crystal  symmetry  method  nearest neighbours (Cu–P) [Å]  nearest neighbours (Zn–P) [Å]  nearest neighbours (Ca–P) [Å]
Ca4Cu3Zn2P5  P6_3/mmc, No. 194  r²SCAN  2.32  2.42  2.93